Computed values

InGa<sub>5</sub>P<sub>6</sub> (P3m1) by PET-OMat-S+D3(BJ) (machine-learned potential) => stiffness matrix element C44 35.71 GPa, ν<sub>H</sub> 0.266, empirical Vickers hardness estimate 6.495 GPa, longitudinal wave velocity of the polycrystalline aggregate 5.621 km/s, v<sub>t</sub> (polycrystal) 3.176 km/s, Θ<sub>D</sub> (elastic) 380.8 K
InAl<sub>5</sub> (P4/mmm) by PET-OMAD-S (machine-learned potential) => stiffness matrix element C44 2.81 GPa, ν<sub>H</sub> 0.428
ZrPd<sub>8</sub> (I4/mmm) by EAM (force field) => stiffness matrix element C44 53.50 GPa, Γ-point frequency of the computational cell's topmost phonon branch 210.6 cm^-1, ν<sub>H</sub> 0.395, longitudinal wave velocity of the polycrystalline aggregate 4.236 km/s, v<sub>t</sub> (polycrystal) 1.767 km/s, Θ<sub>D</sub> (elastic) 237.5 K
SrNi (P6<sub>3</sub>/mmc) by SevenNet-0 (machine-learned potential) => stiffness matrix element C44 15.52 GPa, ν<sub>H</sub> 0.343, longitudinal wave velocity of the polycrystalline aggregate 3.541 km/s, v<sub>t</sub> (polycrystal) 1.730 km/s, Θ<sub>D</sub> (elastic) 198.0 K
half-Heusler ZrNiGe (F-43m) by SG4 => stiffness matrix element C44 85.73 GPa, ν<sub>H</sub> 0.261, longitudinal wave velocity of the polycrystalline aggregate 5.985 km/s, v<sub>t</sub> (polycrystal) 3.404 km/s, Θ<sub>D</sub> (elastic) 443.1 K
LiScC (F-43m) by PBEsol => stiffness matrix element C44 48.37 GPa, ν<sub>H</sub> 0.247, longitudinal wave velocity of the polycrystalline aggregate 8.380 km/s, v<sub>t</sub> (polycrystal) 4.860 km/s, Θ<sub>D</sub> (elastic) 696.1 K
AgPbSeI (R3m) by PET-MAD-S 1.6 (machine-learned potential) => stiffness matrix element C44 8.83 GPa, ν<sub>H</sub> 0.396, longitudinal wave velocity of the polycrystalline aggregate 2.574 km/s, v<sub>t</sub> (polycrystal) 1.069 km/s, Θ<sub>D</sub> (elastic) 116.6 K
In<sub>6</sub>N<sub>5</sub>P (P31m) by PBEsol => stiffness matrix element C44 41.10 GPa, ν<sub>H</sub> 0.323, empirical Vickers hardness estimate 7.171 GPa, longitudinal wave velocity of the polycrystalline aggregate 5.295 km/s, v<sub>t</sub> (polycrystal) 2.705 km/s, Θ<sub>D</sub> (elastic) 352.0 K
HfZrCu (P4/mmm) by PET-OMat-S (machine-learned potential) => stiffness matrix element C44 64.21 GPa, ν<sub>H</sub> 0.306, longitudinal wave velocity of the polycrystalline aggregate 4.223 km/s, v<sub>t</sub> (polycrystal) 2.233 km/s, Θ<sub>D</sub> (elastic) 278.1 K
VTaNb (I4mm) by HSE06 => stiffness matrix element C44 15.76 GPa
SrPd2SiP (I4mm) by PET-OMAD-S (machine-learned potential) => stiffness matrix element C44 63.62 GPa, ν<sub>H</sub> 0.295, longitudinal wave velocity of the polycrystalline aggregate 5.117 km/s, v<sub>t</sub> (polycrystal) 2.757 km/s, Θ<sub>D</sub> (elastic) 352.9 K
In<sub>3</sub>AlP<sub>3</sub>Sb (R3m) by MACE-MPA-0 (machine-learned potential) => stiffness matrix element C44 21.34 GPa, ν<sub>H</sub> 0.327, empirical Vickers hardness estimate 3.609 GPa, longitudinal wave velocity of the polycrystalline aggregate 4.546 km/s, v<sub>t</sub> (polycrystal) 2.307 km/s, Θ<sub>D</sub> (elastic) 256.3 K
AuCuF6 (R-3) by PBEsol => stiffness matrix element C44 24.67 GPa, ν<sub>H</sub> 0.203, longitudinal wave velocity of the polycrystalline aggregate 3.045 km/s, v<sub>t</sub> (polycrystal) 1.858 km/s, Θ<sub>D</sub> (elastic) 252.7 K
CuSbN2 (I-42d) by GAM => stiffness matrix element C44 68.38 GPa, ν<sub>H</sub> 0.298, longitudinal wave velocity of the polycrystalline aggregate 5.160 km/s, v<sub>t</sub> (polycrystal) 2.766 km/s, Θ<sub>D</sub> (elastic) 380.7 K
Ga<sub>4</sub>AlP<sub>2</sub>As<sub>3</sub> (R3m) by PET-OMat-S (machine-learned potential) => stiffness matrix element C44 36.80 GPa, ν<sub>H</sub> 0.240, empirical Vickers hardness estimate 6.292 GPa, longitudinal wave velocity of the polycrystalline aggregate 5.284 km/s, v<sub>t</sub> (polycrystal) 3.091 km/s, Θ<sub>D</sub> (elastic) 361.1 K
ScAl5N6 (P3m1) by PET-MAD-S 1.6 (machine-learned potential) => stiffness matrix element C44 63.20 GPa, ν<sub>H</sub> 0.290, longitudinal wave velocity of the polycrystalline aggregate 9.577 km/s, v<sub>t</sub> (polycrystal) 5.208 km/s, Θ<sub>D</sub> (elastic) 776.6 K
Sr3Sc2Li2O5Se2 (I4/mmm) by MACE-MPA-0 (machine-learned potential) => stiffness matrix element C44 45.04 GPa, ν<sub>H</sub> 0.242, longitudinal wave velocity of the polycrystalline aggregate 5.583 km/s, v<sub>t</sub> (polycrystal) 3.256 km/s, Θ<sub>D</sub> (elastic) 419.5 K
La<sub>3</sub>CoAl<sub>3</sub>Si<sub>2</sub> (P-62m) by PET-OMat-S (machine-learned potential) => stiffness matrix element C44 72.91 GPa, ν<sub>H</sub> 0.242, longitudinal wave velocity of the polycrystalline aggregate 5.111 km/s, v<sub>t</sub> (polycrystal) 2.982 km/s, Θ<sub>D</sub> (elastic) 354.5 K
In3Al2P4As (R3m) by PET-MAD-S 1.6 (machine-learned potential) => stiffness matrix element C44 30.12 GPa, ν<sub>H</sub> 0.282, empirical Vickers hardness estimate 5.245 GPa, longitudinal wave velocity of the polycrystalline aggregate 5.271 km/s, v<sub>t</sub> (polycrystal) 2.905 km/s, Θ<sub>D</sub> (elastic) 333.7 K
BaLaPt<sub>2</sub>Zn<sub>2</sub> (P-3m1) by r2SCAN => stiffness matrix element C44 16.67 GPa, ν<sub>H</sub> 0.410, longitudinal wave velocity of the polycrystalline aggregate 3.063 km/s, v<sub>t</sub> (polycrystal) 1.199 km/s, Θ<sub>D</sub> (elastic) 139.6 K
CaZn<sub>2</sub>Al<sub>2</sub> (P4/mmm) by MACE-MPA-0 (machine-learned potential) => stiffness matrix element C44 42.37 GPa, ν<sub>H</sub> 0.248, longitudinal wave velocity of the polycrystalline aggregate 5.226 km/s, v<sub>t</sub> (polycrystal) 3.026 km/s, Θ<sub>D</sub> (elastic) 372.1 K
BaRh<sub>2</sub>GaAs (I4mm) by SevenNet-0 (machine-learned potential) => stiffness matrix element C44 22.96 GPa, ν<sub>H</sub> 0.344, longitudinal wave velocity of the polycrystalline aggregate 3.206 km/s, v<sub>t</sub> (polycrystal) 1.563 km/s, Θ<sub>D</sub> (elastic) 188.0 K
TiMo<sub>2</sub> (P4/nmm) by PET-MAD-S 1.6 (machine-learned potential) => stiffness matrix element C44 66.55 GPa, ν<sub>H</sub> 0.294, longitudinal wave velocity of the polycrystalline aggregate 5.462 km/s, v<sub>t</sub> (polycrystal) 2.948 km/s, Θ<sub>D</sub> (elastic) 387.6 K
CaCo<sub>2</sub>GeP (I4mm) by MACE-MPA-0 (machine-learned potential) => stiffness matrix element C44 72.34 GPa, ν<sub>H</sub> 0.249, longitudinal wave velocity of the polycrystalline aggregate 5.761 km/s, v<sub>t</sub> (polycrystal) 3.329 km/s, Θ<sub>D</sub> (elastic) 442.5 K
Rb<sub>5</sub>AgO<sub>2</sub>Te (P4/mmm) by GAM => stiffness matrix element C44 0.38 GPa, Γ-point frequency of the computational cell's topmost phonon branch 457.4 cm^-1, ν<sub>H</sub> 0.406, longitudinal wave velocity of the polycrystalline aggregate 2.587 km/s, v<sub>t</sub> (polycrystal) 1.031 km/s, Θ<sub>D</sub> (elastic) 104.9 K
Mg<sub>4</sub>SiGeO<sub>8</sub> (F-43m) by PBEsol => stiffness matrix element C44 119.0 GPa, ν<sub>H</sub> 0.243, longitudinal wave velocity of the polycrystalline aggregate 8.949 km/s, v<sub>t</sub> (polycrystal) 5.213 km/s, Θ<sub>D</sub> (elastic) 805.6 K
CsRb<sub>2</sub>As (Fm-3m) by PBEsol+D3(BJ) => stiffness matrix element C44 16.14 GPa, ν<sub>H</sub> 0.265, longitudinal wave velocity of the polycrystalline aggregate 2.616 km/s, v<sub>t</sub> (polycrystal) 1.479 km/s, Θ<sub>D</sub> (elastic) 150.0 K
La<sub>2</sub>Rh<sub>3</sub>Zn (R-3m) by PET-MAD-S 1.6 (machine-learned potential) => stiffness matrix element C44 21.94 GPa, ν<sub>H</sub> 0.363, longitudinal wave velocity of the polycrystalline aggregate 4.012 km/s, v<sub>t</sub> (polycrystal) 1.861 km/s, Θ<sub>D</sub> (elastic) 234.2 K
MgYIr<sub>2</sub>Ge<sub>2</sub> (P-3m1) by SevenNet-0 (machine-learned potential) => stiffness matrix element C44 25.78 GPa, ν<sub>H</sub> 0.376, longitudinal wave velocity of the polycrystalline aggregate 4.181 km/s, v<sub>t</sub> (polycrystal) 1.863 km/s, Θ<sub>D</sub> (elastic) 240.2 K
Ni2CuIn (P4/mmm) by SevenNet-l3i5 (machine-learned potential) => stiffness matrix element C44 68.54 GPa, ν<sub>H</sub> 0.351, longitudinal wave velocity of the polycrystalline aggregate 4.779 km/s, v<sub>t</sub> (polycrystal) 2.291 km/s, Θ<sub>D</sub> (elastic) 322.9 K
In<sub>4</sub>GaN<sub>5</sub> (I-4) by PET-OMat-S (machine-learned potential) => stiffness matrix element C44 90.25 GPa, ν<sub>H</sub> 0.286, empirical Vickers hardness estimate 9.553 GPa, longitudinal wave velocity of the polycrystalline aggregate 5.666 km/s, v<sub>t</sub> (polycrystal) 3.102 km/s, Θ<sub>D</sub> (elastic) 416.4 K
KHgSb (P6<sub>3</sub>/mmc) by PBEsol => stiffness matrix element C44 9.14 GPa, ν<sub>H</sub> 0.255, longitudinal wave velocity of the polycrystalline aggregate 2.697 km/s, v<sub>t</sub> (polycrystal) 1.547 km/s, Θ<sub>D</sub> (elastic) 158.1 K